First-principles data

r2SCAN ΔSCF run on GaAs, V_As–Mg_Ga center, charge 0, atom: As with 3 Ga at 2.42 to 2.44 Å and 1 Mg at 2.60 Å, 2.6 Å from the defect (remark: such values missed their lab check; one k-point can split like atoms by about 0.3 eV) finished: core-level As 3d binding-energy shift (relative to the perfect crystal) = -0.45 eV, initial-state part of the As 3d shift (relative to the perfect crystal) = -0.48 eV, final-state (screening) part of the As 3d shift (relative to the perfect crystal) = 0.03 eV
PBEsol ΔSCF on r2SCAN geometries run on CuAu-I ordered InGaAs2, V_In–Sn_In center, In and Ga in alternate (001) planes (the real alloy is mostly random), charge -2, atom: As with 2 Ga at 2.49 to 2.50 Å and 1 Sn at 2.61 Å, 2.2 Å from the defect (remark: such values missed their lab check; one k-point can split like atoms by about 0.3 eV) finished: core-level As 3d binding-energy shift (relative to the perfect crystal) = -0.48 eV